formula	system	theory	remark	K-point splitting of the top two valence bands [meV]	interlayer electrostatic potential difference (top minus bottom, averaged over each layer's atoms) [mV]
untwisted double-layer MoS<sub>2</sub> with staggered AbA BcB stacking order	under a normal load of 8 GPa, stacking sequence read from the bottom, uppercase = anion	HSE06 on r²SCAN+rVV10 geometries	not checked against measurements	156	-132.3
untwisted double-layer MoSe<sub>2</sub> with staggered AbA BcB stacking order	-1% in-plane biaxial strain, sites labeled bottom to top, uppercase for anions and lowercase for cations	rev-vdW-DF2 with spin-orbit coupling	not checked against measurements	56	-47.9
untwisted double-layer WSe<sub>2</sub> with staggered AbA BcB stacking order	-2% in-plane biaxial strain, sites labeled bottom to top, uppercase for anions and lowercase for cations	HSE06 on r²SCAN+rVV10 geometries	not checked against measurements	44	-36.4